## tetragonal Ta3Mo2 intermetallic in I4/mmm
PET-MAD-S 1.6 (machine-learned potential) results
volume: 17.1 Å³ per atom